Relaxed structures from a DFT study of the aqueous cleavage of the Si-C bond of Si(OH)3-CH3 (a cluster model of a low-k organosilicate) by water; 6 further explicit waters

They can include metastable forms and fragments. Learned potentials proposed many of the starting structures.

The reactants' complex (1 C, 20 H, 10 O and 1 Si atoms, singlet), relaxed in B3LYP-D4 in a continuum of water:
32
pbc="F F F"
O -1.02 -1.464 -0.391
Si 0.412 -1.881 0.332
O 0.223 -2.136 1.941
O 1.476 -0.623 0.174
C 1.016 -3.425 -0.472
O -0.533 2.787 0.404
O -2.232 0.675 0.764
O 1.157 1.433 2.014
O 0.787 3.052 -1.991
O -0.736 -0.863 -3.086
O -1.008 -0.001 3.127
O 1.599 0.432 -2.282
H -1.508 -0.682 -0.022
H -0.212 -1.423 2.47
H 1.559 -0.21 -0.735
H 0.286 -4.242 -0.36
H 1.97 -3.748 -0.027
H 1.181 -3.257 -1.549
H -0.808 3.622 0.813
H 0.128 2.382 1.032
H -3.165 0.865 0.581
H -1.733 1.508 0.565
H 0.488 1.02 2.6
H 1.368 0.716 1.371
H 0.319 3.028 -1.12
H 1.519 3.675 -1.867
H -0.614 -1.685 -3.583
H -0.92 -1.148 -2.16
H -1.633 0.26 2.408
H -1.528 -0.045 3.943
H 0.816 -0.003 -2.692
H 1.345 1.383 -2.204

The products' complex (1 C, 20 H, 10 O and 1 Si atoms, singlet), relaxed in B3LYP-D4 in a continuum of water:
32
pbc="F F F"
O -0.895 -0.334 -0.786
Si 0.602 -0.458 -1.444
O 1.316 0.988 -1.654
O 0.33 -1.174 -2.891
C -1.494 2.983 -2.417
O 1.6 -1.361 -0.503
O -1.159 1.525 1.138
O 2.14 -0.158 1.938
O 1.492 2.283 0.707
O -0.475 -0.397 2.918
O -1.514 -2.291 1.092
O 0.716 -3.711 0.404
H -1.058 0.407 -0.142
H 1.45 1.539 -0.834
H 1.085 -1.534 -3.38
H -2.327 3.645 -2.696
H -1.478 2.848 -1.327
H -0.543 3.43 -2.743
H 2.075 -0.656 1.09
H 1.302 -2.272 -0.221
H -1.989 1.994 1.315
H -1.013 0.901 1.899
H 1.87 1.55 1.241
H 2.95 -0.467 2.37
H -1.621 2.005 -2.901
H 0.531 2.233 0.907
H -0.853 -1.141 2.4
H 0.478 -0.382 2.674
H -1.45 -1.65 0.347
H -2.432 -2.602 1.102
H -0.17 -3.375 0.682
H 0.536 -4.369 -0.284

An intermediate (1 C, 20 H, 10 O and 1 Si atoms, singlet), relaxed in B3LYP-D4 in a continuum of water:
32
pbc="F F F"
O -0.655 -0.376 -0.59
Si -1.396 0.536 0.415
O -2.755 0.115 1.125
O -0.958 2.002 0.804
C 0.181 -0.689 2.879
O 1.065 2.895 -2.738
O 1.964 -1.137 -0.331
O 1.175 2.998 -0.024
O 0.146 0.349 -3.101
O -3.628 -2.277 0.718
O -1.611 -2.904 -0.997
O 3.051 1.163 0.672
H -0.056 2.422 0.444
H -3.125 -0.829 0.988
H -1.191 -2.014 -0.889
H 0.841 -1.184 3.606
H 0.777 0.035 2.304
H -0.239 -1.456 2.21
H 0.722 1.981 -2.916
H -0.628 -0.172 3.415
H 1.01 -0.898 -0.406
H 1.993 -1.844 0.331
H 1.899 2.36 0.216
H 1.145 3.002 -1.016
H -0.14 0.064 -2.199
H 0.875 -0.247 -3.332
H -2.929 -2.652 0.12
H -3.594 -2.812 1.526
H -0.958 -3.534 -0.658
H 0.406 3.493 -3.12
H 2.709 0.306 0.309
H 3.904 1.303 0.233
